Calculated properties

When the (11-20) surface of ScZrSnC (P-6m2) (5.0 Å film) is calculated with r2SCAN+D3(BJ)-ATM, the workfunction is 3.22 eV. We ran r2SCAN meta-GGA on the TaCo4Al5(110) surface (#123) (8.0 Å thick layer) and found that its workfunction is 4.70 eV. We ran DFT-LDA on the (001) surface of ScTi3 (Pmmn) (15.7 Å film) and found that its workfunction is 3.46 eV. When the YPd2Ga(100) surface (#62) (10.9 Å thick layer) is calculated with HSE06 hybrid DFT, the workfunction is 4.30 eV.